Calculated properties

r2SCAN meta-GGA gives Rh5In2As (Pbam) an electrons per atom (filled shells, As 4s) of 1.5, a band centre from the Fermi level (filled shells, As 4s) of -12.44 eV, an electrons per atom (filled shells, As 4p) of 3.3 and a band centre from the Fermi level (filled shells, As 4p) of -5.08 eV.
r2SCAN meta-GGA gives SrO3 (Aea2) an electrons per atom (filled shells, O 2p) of 4.3 and a band centre from the valence band top (filled shells, O 2p) of -4.01 eV.
r2SCAN meta-GGA gives B2 RhIn an electrons per atom (filled shells, Rh 4d) of 8.5, a band centre from the Fermi level (filled shells, Rh 4d) of -2.66 eV, an electrons per atom (filled shells, In 5s) of 0.9, a band centre from the Fermi level (filled shells, In 5s) of -7.16 eV, an electrons per atom (filled shells, In 5p) of 2.0 and a band centre from the Fermi level (filled shells, In 5p) of -4.35 eV.
r2SCAN+rVV10 gives ordered Ta0.5Nb0.5Te2 (P-6m2) an electrons per atom (filled shells, Ta 5d) of 4.0, a band centre from the Fermi level (filled shells, Ta 5d) of -2.42 eV, an electrons per atom (filled shells, Nb 4d) of 4.2, a band centre from the Fermi level (filled shells, Nb 4d) of -2.33 eV, an electrons per atom (filled shells, Te 5s) of 1.8 and a band centre from the Fermi level (filled shells, Te 5s) of -11.17 eV.
r2SCAN meta-GGA gives YScPd2Sb2 (Pm) an electrons per atom (filled shells, Y 4d) of 2.1, a band centre from the valence band top (filled shells, Y 4d) of -2.99 eV, an electrons per atom (filled shells, Sc 3d) of 1.8, a band centre from the valence band top (filled shells, Sc 3d) of -2.52 eV, an electrons per atom (filled shells, Pd 4d) of 9.3 and a band centre from the valence band top (filled shells, Pd 4d) of -3.99 eV.
r2SCAN meta-GGA predicts that Ba4InSn (C2/c) has an electrons per atom (filled shells, Ba 5p) of 6.0, a band centre from the Fermi level (filled shells, Ba 5p) of -14.42 eV, an electrons per atom (filled shells, In 5s) of 1.7, a band centre from the Fermi level (filled shells, In 5s) of -4.74 eV, an electrons per atom (filled shells, In 5p) of 3.3 and a band centre from the Fermi level (filled shells, In 5p) of -0.61 eV.
r2SCAN+rVV10 predicts that CeP2O6F2 (P-3m1) has an electrons per atom (filled shells, Ce 5d) of 1.4, a band centre from the valence band top (filled shells, Ce 5d) of -3.75 eV, an electrons per atom (filled shells, Ce 4f) of 0.8, a band centre from the valence band top (filled shells, Ce 4f) of -2.00 eV, an electrons per atom (filled shells, P 3p) of 1.0 and a band centre from the valence band top (filled shells, P 3p) of -4.97 eV.
r2SCAN+U+rVV10 gives Cs3NiCl7 (P4/mbm) an electrons per atom (filled shells, Cs 5p) of 6.0, a band centre from the valence band top (filled shells, Cs 5p) of -6.15 eV, an electrons per atom (filled shells, Ni 3d) of 8.3, a band centre from the valence band top (filled shells, Ni 3d) of -3.80 eV, an electrons per atom (filled shells, Cl 3p) of 5.5 and a band centre from the valence band top (filled shells, Cl 3p) of -1.55 eV.
r2SCAN meta-GGA predicts that AgBi2TaO6 (P21/c) has an electrons per atom (filled shells, Ta 5d) of 2.3, a band centre from the valence band top (filled shells, Ta 5d) of -4.32 eV, an electrons per atom (filled shells, O 2p) of 5.0 and a band centre from the valence band top (filled shells, O 2p) of -3.03 eV.
r2SCAN meta-GGA gives Ti2Ni5Ir (Pbam) an electrons per atom (filled shells, Ti 3d) of 2.9, a band centre from the Fermi level (filled shells, Ti 3d) of -2.79 eV, an electrons per atom (filled shells, Ni 3d) of 8.8, a band centre from the Fermi level (filled shells, Ni 3d) of -2.06 eV, an electrons per atom (filled shells, Ir 5d) of 8.1 and a band centre from the Fermi level (filled shells, Ir 5d) of -3.49 eV.
r2SCAN meta-GGA gives CaLa2Pd4Ge3 (P-4m2) an electrons per atom (filled shells, La 5d) of 2.0, a band centre from the Fermi level (filled shells, La 5d) of -2.35 eV, an electrons per atom (filled shells, La 4f) of 0.2, a band centre from the Fermi level (filled shells, La 4f) of -1.99 eV, an electrons per atom (filled shells, Pd 4d) of 9.3 and a band centre from the Fermi level (filled shells, Pd 4d) of -3.45 eV.
r2SCAN meta-GGA predicts that SrCuIn4 (Cmcm) has an electrons per atom (filled shells, Cu 3d) of 9.7, a band centre from the Fermi level (filled shells, Cu 3d) of -3.46 eV, an electrons per atom (filled shells, In 5s) of 1.3, a band centre from the Fermi level (filled shells, In 5s) of -5.37 eV, an electrons per atom (filled shells, In 5p) of 2.2 and a band centre from the Fermi level (filled shells, In 5p) of -2.98 eV.
r2SCAN+rVV10 gives Ce3Pt3Bi4 (I-43d) an electrons per atom (filled shells, Bi 6s) of 1.7, a band centre from the Fermi level (filled shells, Bi 6s) of -11.01 eV, an electrons per atom (filled shells, Bi 6p) of 3.3 and a band centre from the Fermi level (filled shells, Bi 6p) of -2.65 eV.
r2SCAN meta-GGA gives ordered Hf0.5Ti0.5MnIrAl (P-4m2) an electrons per atom (filled shells, Hf 5d) of 3.2, a band centre from the valence band top (filled shells, Hf 5d) of -3.16 eV, an electrons per atom (filled shells, Ti 3d) of 2.9, a band centre from the valence band top (filled shells, Ti 3d) of -2.38 eV, an electrons per atom (filled shells, Mn 3d) of 5.6 and a band centre from the valence band top (filled shells, Mn 3d) of -3.12 eV.
r2SCAN meta-GGA predicts that K3Na2TiF9 (P-3m1) has an electrons per atom (filled shells, K 3p) of 6.0, a band centre from the valence band top (filled shells, K 3p) of -10.81 eV, an electrons per atom (filled shells, Ti 3d) of 1.8, a band centre from the valence band top (filled shells, Ti 3d) of -4.90 eV, an electrons per atom (filled shells, F 2p) of 5.7 and a band centre from the valence band top (filled shells, F 2p) of -2.72 eV.
r2SCAN meta-GGA predicts that Zr6AlSn2 (P-62m) has an electrons per atom (filled shells, Sn 5p) of 3.1 and a band centre from the Fermi level (filled shells, Sn 5p) of -2.33 eV.